First-principles data

Calculations on Sn substituting for Si at the (0001) single Shockley-type stacking fault, (3,1) in Zhdanov notation, in hexagonal CSi (No. 186) (4H, Zhdanov sequence towards the Si face, q = 0) with HSE06 on r2SCAN geometries (VASP) (remark: not checked against measurements) yield a segregation energy at the site closest to the fault plane (relative to the bulk hexagonal site, negative if bound) of 0.043 eV and a segregation energy E_seg for the most favorable site near the fault (referenced to the hexagonal site in the bulk, negative values indicate attraction) of -0.002 eV. Calculations on Mo_Sc at the (111) APB in cubic Al3Sc (No. 221) (displacement vector 1/2[1-10]) with RPBE on rescaled r2SCAN geometries (VASP) (remark: not checked against measurements; the reference site may not be converged) yield a ΔE_seg (site adjacent to the fault plane, nearest position, negative = segregation favored) of -0.720 eV.